Task: estimate the HSEsol result for silver aluminum selenide (AgAlSe2) in #115 ((001)-plane biaxial strain: -1.5%).
Answer: threshold energy for strong absorption (10 per micrometer) 3.523 eV, reflectance (589 nm) 19.66 %, refractive index at 589 nm 2.589, extinction coefficient at 589 nm 0.097, refractive index at 193 nm 2.604 and extinction coefficient at 193 nm 1.604
In experiments on unstrained AgAlSe2 (chalcopyrite, I-42d), the refractive index is 2.47.

Task: estimate the HSE06 result for BaCuSnF6 in #5.
Answer: threshold energy for strong absorption (10 per micrometer) 6.055 eV, reflectance (589 nm) 4.954 %, refractive index at 589 nm 1.573, extinction coefficient at 589 nm 0.000, refractive index at 193 nm 1.859 and extinction coefficient at 193 nm 0.329